Within rev-vdW-DF2, the band of the Si-O stretch of O bonded to Hf and Si (mixed with the Hf-O stretch of O bonded to Hf and Si; one mode per cell) at the reacting site after the step O-H* + HfCl4 → O-HfCl3* + HCl on (101)-oriented α-cristobalite SiO2 with 2.4 O–TMS and 2.4 OH surface groups per 100 Å² (1.6 nm² surface cell) (remark: such values missed their lab check in r2SCAN+rVV10; one of several forms of this termination; the product may have lower forms) is found to have a wave number (harmonic) of 944 1/cm.